Calculated properties

## TiNb2Ni4Pt3 [Cm]
DFT-r2SCAN results
excess of occupied over unoccupied states in the immediate vicinity of E_F: -6 %
smaller of the densities of states just below and just above the Fermi level: 0.43 per eV per atom

## Heusler ScNi2Sn
DFT-r2SCAN results
excess of occupied over unoccupied states in the immediate vicinity of E_F: -3 %
smaller of the densities of states just below and just above the Fermi level: 0.57 per eV per atom

## TiV2Ni7 [C2/m]
DFT-r2SCAN results
excess of occupied over unoccupied states in the immediate vicinity of E_F: -12 %
smaller of the densities of states just below and just above the Fermi level: 0.48 per eV per atom

## Sc2Ni3Si [P6_3/mmc]
DFT-r2SCAN results
excess of occupied over unoccupied states in the immediate vicinity of E_F: 4 %
smaller of the densities of states just below and just above the Fermi level: 0.53 per eV per atom

## heazlewoodite (nickel subsulphide)
DFT-r2SCAN results
excess of occupied over unoccupied states in the immediate vicinity of E_F: 3 %
smaller of the densities of states just below and just above the Fermi level: 0.38 per eV per atom